DFT results

Formula & Space group & System & Theory & Result \\
\hline
P8SeS3 & Cm & - & r²SCAN+D3(BJ) & formation energy -0.08 eV per atom \\
NbIr3 & Pm-3m & +2.25% biaxial strain in the (001) plane, other dimensions held & hybrid DFT (HSE06) & computed band gap 0.00 eV \\
BaCuZnGa & R3m & - & hybrid DFT (HSE06) & cell volume per atom 24.3 Å³ per atom \\
KCuF2 & I-42d & - & PET-MAD-S 1.6+D3(BJ) (machine-learned potential) & lowest q = 0 optical phonon frequency ν_opt (minus sign if imaginary) -168.4 cm⁻¹ \\
Fe3Pb & P63/mmc & - & MACE-MPA-0 (machine-learned potential) & cell volume per atom 15.6 Å³ per atom \\
ScAuTe2 & R3m & - & rMS-RPBEl & formation energy -0.79 eV per atom \\
SrCaMgAsSb & Cmc21 & - & DFT (LDA) & effective mass of electrons 0.28 m0 \\
Ca2Cd3Se4Te & Cm & - & DFT (r2SCAN) & cell volume per atom 25.5 Å³ per atom \\